Simulation summary

r²SCAN+rVV10 + transition-state theory with a kT/h prefactor predicts that a Ga DB backed by three N atoms near the interface of SiO$_{2}$ with the polar faces of GaN (0.7 Å into the GaN from interface 1, the Ga face, (0001), of GaN against SiO2, total charge 0, reaction: among the atoms of Ga-F + H2O, a step that breaks Ga-F, Ga-O and Ga-O and forms Ga-O, Ga-O and Ga-F) (remark: one path at one site in one model; a more direct path may be much lower; not checked against measurements) has a log10(forward rate / 1 s⁻¹) at 125 °C of 10.6, a log10(forward rate / 1 s⁻¹) at 400 °C of 11.8, a log10 k$_{reverse}$ (s⁻¹) at 125 °C of -7.7 and a log10 k$_{reverse}$ (s⁻¹) at 400 °C of 0.9.